| crystal | space group | case | theory | remark | result | experiment |
|---|---|---|---|---|---|---|
| HfZrC2 | P4/mmm | (110) surface, 9.4 Å film | PW91 | - | D(E) averaged from about 0.2 eV below to about 0.2 eV above E_F 0.167 states/eV per atom | - |
| Ni (111) surface | - | slab thickness = 16.3 Å | DFT (LDA) | doubtful: it includes the strain energy of another functional's geometry | surface energy γ 2.45 J m-2 | Ni (Fm-3m): mean surface energy 2.28 J/m² |
| Ir1 O4 Ti1 | Cmmm | - | DFT-PBEsol | - | ΔH_f -1.93 eV per atom | - |
| HfTaNbC3 | Imm2 | (010) surface, 9.0 Å film | DFT-PBE | - | vacuum work function 3.60 eV | - |
| O8 V2 W1 | P2 | - | DFT (LDA) | - | m_h* (harmonic average over directions) 1.972 m_e | - |
| Cd1 O2 Zn1 | Pmc21 | - | DFT-PBE | - | lattice parameter a 3.440 Å; cell length b 6.071 Å; c-axis length 5.579 Å; density 5.979 g/cm³; average nearest-neighbor distance 2.057 Å; shortest nearest-neighbor distance 1.992 Å | - |
| In2Ga2AlSb2As3 | Cm | - | TPSS | doubtful: it includes the strain energy of another functional's geometry | mixing energy relative to In2Ga2AlSb5 and In2Ga2AlAs5 in the Cm structure 3.585 meV atom⁻¹ | - |
| Cl6 Ge1 Zn1 | - | neutral germanium-on-zinc antisite defect in a sheet, calculated in a cell of 32 atoms | DFT-PBE | - | vertical distance between the top and bottom atoms 2.828 Å; average outward displacement of the defect's nearest neighbors 0.169 Å; maximum host-atom displacement 0.179 Å | - |